Calculated properties

Crystal; Symmetry; Case; Functional; Remark; Result
Al3 Ta1; I4/mmm, #139; D022 structure, in compression along [001], other stresses relaxed; r2SCAN; -; "ε_trans along [100] at ε_axial = −0.8% 0.1 %; ε_trans along [100] at ε_axial = −2% 0.3 %; ε_trans along [100] at ε_axial = −4% 0.7 %; ε_trans along [100] at ε_axial = −6% 1.2 %; ε_trans along [100] at ε_axial = −8% 1.8 %; ε_trans along [100] at ε_axial = −10% 2.5 %"
Al3 Ir1; P6_3/mmc, #194; Na3As-type structure, in tension along [2-1-10], other stresses relaxed; r2SCAN; past the first instability in r2SCAN; "lateral strain normal to both the tensile axis and [0001] at 5% elongation -2.5 %; lateral strain normal to both the tensile axis and [0001] at 7.5% elongation -3.2 %; lateral strain normal to both the tensile axis and [0001] at 10% elongation -3.8 %; lateral strain normal to both the tensile axis and [0001] at 12.5% elongation -4.2 %; lateral strain normal to both the tensile axis and [0001] at 15% elongation -4.7 %; lateral strain normal to both the tensile axis and [0001] at 17.5% elongation -5.0 %"
CoFe; Pm-3m; in tension along [100], other stresses relaxed; PBEsol; -; "[010] lateral strain at a longitudinal tensile strain of 12.5% -5.0 %; [010] lateral strain at a longitudinal tensile strain of 13.1% -5.3 %; [010] lateral strain at a longitudinal tensile strain of 13.8% -5.6 %; [010] lateral strain at a longitudinal tensile strain of 15% -6.3 %"
Ru; P6_3/mmc, #194; periodically ordered alloy containing 1 Si_Ru per 16 Ru lattice sites, neutral Ru15Si cell of symmetry P-6m2, in tension along [0001], other stresses relaxed; r2SCAN; run without spin, though a magnetic state lies lower at the highest stress; "[2-1-10] lateral strain at a longitudinal tensile strain of 11.2% -2.2 %; [2-1-10] lateral strain at a longitudinal tensile strain of 12.5% -2.4 %; [2-1-10] lateral strain at a longitudinal tensile strain of 15% -2.9 %"
O2 Ti1; I4_1/amd, #141; anatase structure, in tension along [001], other stresses relaxed; r2SCAN; -; lateral strain normal to both the tensile axis and [100] at 15% elongation -4.4 %
Al1 C1 Ti2; P6_3/mmc, #194; MAX-phase structure, in tension along [10-10], other stresses relaxed; r2SCAN; past the first instability in r2SCAN; "[-12-10] lateral strain at a longitudinal tensile strain of 15% -1.9 %; [-12-10] lateral strain at a longitudinal tensile strain of 17.5% -2.2 %; [-12-10] lateral strain at a longitudinal tensile strain of 20% -2.5 %; [-12-10] lateral strain at a longitudinal tensile strain of 22.5% -2.8 %; [-12-10] lateral strain at a longitudinal tensile strain of 25% -2.8 %"
Si2 Ta1; P6_222, #180; C40 structure, in tension along [0001], other stresses relaxed; r2SCAN; -; "lateral strain normal to both the tensile axis and [2-1-10] at 1% elongation -0.2 %; lateral strain normal to both the tensile axis and [2-1-10] at 2.5% elongation -0.5 %; lateral strain normal to both the tensile axis and [2-1-10] at 5% elongation -1.0 %; lateral strain normal to both the tensile axis and [2-1-10] at 7.5% elongation -1.5 %; lateral strain normal to both the tensile axis and [2-1-10] at 10% elongation -1.9 %; lateral strain normal to both the tensile axis and [2-1-10] at 12.5% elongation -2.2 %"
Ru1 Si1; Pm-3m, #221; under a constant hydrostatic pressure of 8 GPa, in tension along [100], other stresses relaxed, stress and strain counted from the hydrostatic state; r2SCAN; -; "[010] lateral strain at a longitudinal tensile strain of 1% -0.2 %; [010] lateral strain at a longitudinal tensile strain of 2.5% -0.5 %; [010] lateral strain at a longitudinal tensile strain of 5% -1.0 %; [010] lateral strain at a longitudinal tensile strain of 7.5% -1.7 %; [010] lateral strain at a longitudinal tensile strain of 8.8% -2.1 %"
Cd1 Te1; F-43m, #216; in compression along [100], other stresses relaxed; r2SCAN; -; "transverse strain perpendicular to the loading direction and to [010] at 24% compressive strain 10.4 %; transverse strain perpendicular to the loading direction and to [010] at 26% compressive strain 11.2 %; transverse strain perpendicular to the loading direction and to [010] at 28% compressive strain 12.0 %"
Al1 Sb1; F-43m, #216; in tension along [111], other stresses relaxed; r2SCAN; -; "[1-10] lateral strain at a longitudinal tensile strain of 15% -1.8 %; [1-10] lateral strain at a longitudinal tensile strain of 17.5% -1.8 %; [1-10] lateral strain at a longitudinal tensile strain of 20% -1.8 %"
C1 Si1; F-43m, #216; in compression along [111], other stresses relaxed; r2SCAN; -; "transverse strain perpendicular to the loading direction and to [1-10] at 24% compressive strain 5.5 %; transverse strain perpendicular to the loading direction and to [1-10] at 26% compressive strain 6.5 %; transverse strain perpendicular to the loading direction and to [1-10] at 28% compressive strain 8.5 %"
ScN; Fm-3m; in tension along [111], other stresses relaxed; r2SCAN; past the first instability in r2SCAN; "[1-10] lateral strain at a longitudinal tensile strain of 10% -1.1 %; [1-10] lateral strain at a longitudinal tensile strain of 12.5% -1.2 %; [1-10] lateral strain at a longitudinal tensile strain of 15% -1.3 %; [1-10] lateral strain at a longitudinal tensile strain of 17.5% -1.3 %; [1-10] lateral strain at a longitudinal tensile strain of 20% -1.3 %; [1-10] lateral strain at a longitudinal tensile strain of 22.5% -1.2 %"
Rh2 Si1; Pnma, #62; Co2Si-type structure, axes b < a < c, in tension along [010], other stresses relaxed; r2SCAN; past the first instability in r2SCAN; [100] lateral strain at a longitudinal tensile strain of 20% -4.7 %
In1 P1; F-43m, #216; periodically ordered alloy containing 1 Ga_In per 8 In lattice sites, neutral In7GaP8 cell of symmetry F-43m, in tension along [111], other stresses relaxed; r2SCAN; -; "lateral strain normal to both the tensile axis and [1-10] at 1% elongation -0.2 %; lateral strain normal to both the tensile axis and [1-10] at 2.5% elongation -0.5 %; lateral strain normal to both the tensile axis and [1-10] at 5% elongation -1.0 %; lateral strain normal to both the tensile axis and [1-10] at 7.5% elongation -1.4 %; lateral strain normal to both the tensile axis and [1-10] at 10% elongation -1.6 %; lateral strain normal to both the tensile axis and [1-10] at 12.5% elongation -1.9 %"
Al1 C1 V2; P6_3/mmc, #194; MAX-phase structure, in tension along [10-10], other stresses relaxed; r2SCAN; -; "lateral strain normal to both the tensile axis and [-12-10] at 15% elongation -4.6 %; lateral strain normal to both the tensile axis and [-12-10] at 17.5% elongation -5.3 %; lateral strain normal to both the tensile axis and [-12-10] at 20% elongation -6.0 %; lateral strain normal to both the tensile axis and [-12-10] at 22.5% elongation -6.7 %; lateral strain normal to both the tensile axis and [-12-10] at 25% elongation -7.4 %; lateral strain normal to both the tensile axis and [-12-10] at 27.5% elongation -8.3 %"
B1 N1; P6_3mc, #186; wurtzite structure, in tension along [0001], other stresses relaxed; r2SCAN; -; "lateral strain normal to both the tensile axis and [2-1-10] at 1% elongation 0.0 %; lateral strain normal to both the tensile axis and [2-1-10] at 2.5% elongation -0.1 %; lateral strain normal to both the tensile axis and [2-1-10] at 5% elongation -0.2 %; lateral strain normal to both the tensile axis and [2-1-10] at 7.5% elongation -0.4 %; lateral strain normal to both the tensile axis and [2-1-10] at 8.8% elongation -0.4 %; lateral strain normal to both the tensile axis and [2-1-10] at 10% elongation -0.5 %"